Simulation summary

Compound; Space group; System; Functional; Remark; Highest Γ-point phonon frequency [cm-1]
rhombohedral C1 Ge1 Ti2; R3m; -; HSE06; without LO-TO splitting; 655
rhombohedral Be2 Cd3 S3 Te2; R3m; -; PBEsol; without LO-TO splitting; 582
PbSnTeSe; P21/m; -; r2SCAN; without LO-TO splitting; 123
tetragonal Cl6 Ir1 Li1 Rb2; I4/m; -; HSE12s; "doubtful; without LO-TO splitting"; 340
orthorhombic Cs1 H2 I1; Pmmn; -; HSE06+D3; without LO-TO splitting; 4342
monoclinic Nb2 O6 Pb1; C2/m; +3% biaxial strain in the (001) plane; r2SCAN; without LO-TO splitting; 833
monoclinic Au1 Nb1; P21/m; -; r2SCAN; without LO-TO splitting; 236
cubic Fe3 Ge1; Fm-3m; -1.2% uniaxial strain along [111]; HSE06; without LO-TO splitting; 283